Formula  Space group  System  Functional  Remark  Result
cubic BN  -  vanadium atom occupying a B lattice site, charge -1, spin 3/2, about C3v symmetry, nucleus: V with 4 N at 1.85 to 1.86 Å, part of the defect and with the most spin  DFT-HSE06  not checked against measurements  quadrupole coupling eQVzz/h of ⁵¹V 10.3 MHz; field-gradient asymmetry η 0.00
diamond-cubic Ge  -  vanadium at a substitutional site, at the measured lattice, charge -1, spin 1, about Td symmetry, nucleus: V with 4 Ge at 2.46 to 2.47 Å, part of the defect and with the most spin  r²SCAN on HSE06 geometries  not checked against measurements  quadrupole coupling eQVzz/h of ⁵¹V 0.00 MHz
cubic C  Fd$\bar{3}$m  vanadium at a substitutional site, charge -1, spin 1, about Td symmetry, nucleus: V with 12 C at 1.82 to 2.57 Å, part of the defect and with the most spin  DFT-HSE06  not checked against measurements  quadrupole coupling eQVzz/h of ⁵¹V 0.00 MHz
MgO  Fm-3m  vanadium (V, which isn't a vacancy) on Mg's site, charge +1, spin 1, about D4h symmetry, nucleus: V with 6 O at 2.02 to 2.08 Å, part of the defect and with the most spin  DFT-HSE06  not checked against measurements  quadrupole coupling eQVzz/h of ⁵¹V 8.59 MHz; field-gradient asymmetry η 0.00